Computed values

- MoN (space group #194), substitutional Rh impurity at the Mo site (RhMo) (site 1 of 2), 1 in 16: r²SCAN energy of substitution 2.06 eV
- CuRh2Si (space group #225), substitutional Ni impurity at the Cu site (NiCu), 1 in 8: r2SCAN+rVV10 energy of substitution 0.29 eV
- Hf2Cr3Mn (space group R-3m), Zr substituting for Hf, 1 in 8: LAK (remark: doubtful: it includes the strain energy of another functional's geometry) energy of substitution 0.28 eV
- Ta2Co (space group I4/mcm), Hf substituting for Ta, 1 in 16: r2SCAN+SOC energy of substitution 0.17 eV